Task: estimate the r2SCAN result for SnMgLa in P4/nmm.
Answer: imaginary part of the interband dielectric function at 0.5 eV 17, imaginary part of the interband dielectric function at 0.75 eV 15, imaginary part of the interband dielectric function at 1 eV 19, imaginary part of the interband dielectric function at 1.25 eV 16, imaginary part of the interband dielectric function at 1.5 eV 14 and imaginary part of the interband dielectric function at 2 eV 22

Q: What does r2SCAN give for Y4AgIn3 in P4/mmm?
A: The imaginary part of the interband dielectric function at 3 eV is 11 and the imaginary part of the interband dielectric function at 5 eV is 5.8.

Q: What does r2SCAN give for beta-lithium aluminide?
A: The imaginary part of the interband dielectric function at 0.5 eV is 7.7, the imaginary part of the interband dielectric function at 0.75 eV is 2.8, the imaginary part of the interband dielectric function at 1 eV is 5.0, the imaginary part of the interband dielectric function at 1.25 eV is 7.5, the imaginary part of the interband dielectric function at 1.5 eV is 35 and the imaginary part of the interband dielectric function at 2 eV is 45.

Q: What does r2SCAN give for Bi₂Pd₉Te in P4/mmm?
A: The imaginary part of the interband dielectric function at 0.5 eV is 66, the imaginary part of the interband dielectric function at 0.75 eV is 34, the imaginary part of the interband dielectric function at 1 eV is 24, the imaginary part of the interband dielectric function at 1.25 eV is 20, the imaginary part of the interband dielectric function at 1.5 eV is 28 and the imaginary part of the interband dielectric function at 2 eV is 32.

Q: What does r2SCAN give for Ni₃Ge in I4/mmm?
A: The imaginary part of the interband dielectric function at 0.5 eV is 47, the imaginary part of the interband dielectric function at 0.75 eV is 41, the imaginary part of the interband dielectric function at 1 eV is 39, the imaginary part of the interband dielectric function at 1.25 eV is 34, the imaginary part of the interband dielectric function at 1.5 eV is 29 and the imaginary part of the interband dielectric function at 2 eV is 16.

Q: What does r2SCAN give for ZnAuSc₂ in Fm-3m?
A: The imaginary part of the interband dielectric function at 0.5 eV is 63, the imaginary part of the interband dielectric function at 0.75 eV is 17, the imaginary part of the interband dielectric function at 1 eV is 9.0, the imaginary part of the interband dielectric function at 1.25 eV is 9.4, the imaginary part of the interband dielectric function at 1.5 eV is 8.6 and the imaginary part of the interband dielectric function at 2 eV is 9.5.

Q: What does r2SCAN give for Pd5InBi in P4/mmm?
A: The imaginary part of the interband dielectric function at 3 eV is 9.6 and the imaginary part of the interband dielectric function at 5 eV is 5.3.

Task: estimate the r2SCAN result for Ga₁₁AuBa in C2/m.
Answer: imaginary part of the interband dielectric function at 0.5 eV 144, imaginary part of the interband dielectric function at 0.75 eV 122, imaginary part of the interband dielectric function at 1 eV 89, imaginary part of the interband dielectric function at 1.25 eV 71, imaginary part of the interband dielectric function at 1.5 eV 59 and imaginary part of the interband dielectric function at 2 eV 32

Q: What does r2SCAN give for MgTiAl2 in P4/mmm?
A: The imaginary part of the interband dielectric function at 0.5 eV is 45, the imaginary part of the interband dielectric function at 0.75 eV is 68, the imaginary part of the interband dielectric function at 1 eV is 33, the imaginary part of the interband dielectric function at 1.25 eV is 22, the imaginary part of the interband dielectric function at 1.5 eV is 22 and the imaginary part of the interband dielectric function at 2 eV is 21.

Q: What does r2SCAN give for Al₃PtZr₃Ge₂ in P-62m?
A: The imaginary part of the interband dielectric function at 3 eV is 20 and the imaginary part of the interband dielectric function at 5 eV is 11.

Task: estimate the r2SCAN result for MnWVTi in F-43m.
Answer: imaginary part of the interband dielectric function at 3 eV 21 and imaginary part of the interband dielectric function at 5 eV 16

Task: estimate the r2SCAN result for InPt₇Ge₂ in I4/mmm.
Answer: imaginary part of the interband dielectric function at 0.5 eV 68, imaginary part of the interband dielectric function at 0.75 eV 57, imaginary part of the interband dielectric function at 1 eV 29, imaginary part of the interband dielectric function at 1.25 eV 34, imaginary part of the interband dielectric function at 1.5 eV 31 and imaginary part of the interband dielectric function at 2 eV 24

Q: What does r2SCAN give for LaMg4Rh2 in P42/mnm?
A: The imaginary part of the interband dielectric function at 3 eV is 11 and the imaginary part of the interband dielectric function at 5 eV is 4.8.

Q: What does r2SCAN give for Cu₂Sr₂O₅ in Pbam?
A: The imaginary part of the interband dielectric function at 3 eV is 3.5 and the imaginary part of the interband dielectric function at 5 eV is 1.4.

Task: estimate the r2SCAN result for TaNiIr2 in P4/mmm.
Answer: imaginary part of the interband dielectric function at 0.5 eV 24, imaginary part of the interband dielectric function at 0.75 eV 29, imaginary part of the interband dielectric function at 1 eV 26, imaginary part of the interband dielectric function at 1.25 eV 28, imaginary part of the interband dielectric function at 1.5 eV 31 and imaginary part of the interband dielectric function at 2 eV 37

Q: What does r2SCAN give for BaCu3 in P63/mmc?
A: The imaginary part of the interband dielectric function at 3 eV is 6.3 and the imaginary part of the interband dielectric function at 5 eV is 4.4.